First-principles data

compound & space group & system & theory & remark & Ni–Si distance (4th to 5th nearest Si atoms) [Å] & Ni–Si stretching force constant for the 4th to 5th nearest Si atoms [eV/Å²] & Ni–Si distance (6th nearest Si atom) [Å] & bond-stretching force constant k between Ni and its 6th closest Si atom [eV/Å²] \\
\hline
4H-SiC & P63mc & interstitial Ni, 4H polytype, charge +1, 1 unpaired electron & r2SCAN & rough, as its electronic state depends on the k-points & 2.34 & 4.0 & 2.36 & 3.9 \\